YFeSi₂ [P2₁/m]; r²SCAN (remark: metallic, and in good metals electrons carry most of the heat); bulk over shear modulus 1.45; longitudinal sound speed 6.52 km/s; transverse sound speed 3.90 km/s; mean sound speed 4.32 km/s; Debye temperature 508 K; minimum lattice thermal conductivity 1.2 W/(m K)